According to PBE+D3(BJ), rhombohedral ReSSe (space group R3m, No. 160) has a ρ_calc of 9.118 g/cm3, an average nearest-neighbor distance of 2.438 angstrom, a unit-cell parameter a of 3.128 angstrom, a c-axis lattice parameter of 19.16 angstrom and an average Re-site bond length (6 nearest neighbors) of 2.474 angstrom.